With binary-encounter-Bethe (BEB) theory on G0W0 levels//ωB97X-D3(BJ), we obtain for gaseous Pd(allyl)(NH2) (name: (allyl)(amido)palladium) (remark: not checked against measurements) an electron-impact ionisation rate coefficient for Maxwellian electrons at kT = 2 eV of 9.5e-16 m³/s, an electron-impact ionisation rate coefficient for Maxwellian electrons at kT = 3 eV of 5.9e-15 m³/s, an electron-impact ionisation rate coefficient for Maxwellian electrons at kT = 5 eV of 3.1e-14 m³/s and an electron-impact ionisation rate coefficient for Maxwellian electrons at kT = 10 eV of 1.4e-13 m³/s.

Calculations on a F atom occupying an O lattice site next to a Mg atom occupying a Si lattice site in α-quartz SiO2 (net spin moment: 1 μB for charge 0, 0 μB for charge -1) with HSE06 hybrid DFT yield an offset ΔQ of the potential energy curve minima for charge states 0 and -1 of 4.33 amu^½ Å and a maximum ionic displacement between the 0 and -1 charge states of 0.44 Å.

With r2SCAN meta-GGA, we obtain for Co at the Σ7 (321)[-111] symmetric tilt grain boundary in fcc Ir (substituting for Ir 2.5 Å from the boundary plane, one solute atom per 0.83 nm²) (remark: this method missed its lab check) an impurity segregation energy with respect to the substitutional position in bulk Ir (negative = attractive) of 0.03 eV.

Calculations on the reaction Si-O + H2S → Si-SH + H-O of one molecule with one Si-O bond in organosilicate glass (SiCOH) with CH2 as a quarter of its bridges (modelled as Si32C16O48H32) (at one 1.62 Å bond picked for a low product, with the attacked Si bonded to 4 O, and the leaving O to 2 Si at an angle of 131° to the bond, with the molecule beside it, before it reacts) with r2SCAN+rVV10 (remark: the glass is a bond-switching model) yield an interatomic distance from the attacked Si center to the leaving-group O of 1.62 Å, an interatomic distance from the attacked Si center to the S of the reacting molecule of 5.34 Å, a r(S_mol···H_transferred) of 1.34 Å and a leaving O–transferred H separation of 5.14 Å.

With HSE06 hybrid DFT, we obtain for an H atom in an interstitial position near the boundary between nitrided SiO2 and 4H-SiC polar faces (nitrided SiO2/4H-SiC(000-1) interface 2 (C face), 0.2 Å into the a-SiO2, bound to 1 N in the +1 charge state and 1 C in the -1 state) (remark: one site in one model; shallow levels aren't counted; includes a wider rearrangement of the stack; its rebonding leaves an atom further out short of a bond) an equilibrium defect charge at EF − EV = 0, referenced to the 4H-SiC valence band of 1 e and a thermodynamically stable charge state with the Fermi level at the 4H-SiC CBM of -1 e.

Calculations on interstitial Fe in zinc-blende GaAs in F-43m (charge +2, spin 2, about C3v symmetry, nucleus: As with 4 Ga at 2.51 to 2.52 Å and 1 Fe at 2.61 Å, 2.61 Å from the atom with the most spin) with r2SCAN on HSE06 geometries (remark: rough, as it's sensitive to the k-mesh) yield a ⁷⁵As NQCC of -6.01 MHz.

With BEEF-vdW on rev-vdW-DF2 geometries, we obtain for an ordered monolayer of the alcohol C12H26O (R-OH → RO* + ½ H2, R = dodecyl) on adsorbate-free Cu(100) surface (remark: not checked against measurements; a small difference, which magnifies errors) an incremental reaction energy per added molecule (3.94 → 4.51 nm⁻², negative if exothermic) of -1.9 eV and an incremental reaction energy per added molecule (4.51 → 5.26 nm⁻², negative if exothermic) of 0.5 eV.

Calculations on the [Zr(C6H5O)(OH)(H2O)6]2+ cation in aqueous media (dodecahedral, singlet, ligand bound by 1 phenolic O; ligand, in any protonation state: phenolate) with ωB97M-V/SMD//B3LYP-D4 with no outer waters yield a Zr charge in Knizia's intrinsic atomic orbital scheme of 1.76 e, an intrinsic atomic orbital charge on the phenolate ligand of -0.47 e, an average IAO charge per water ligand of 0.19 e, a hydroxide ligand IAO charge of -0.43 e and a most positive IAO partial charge among the hydrogen atoms of 0.444 e.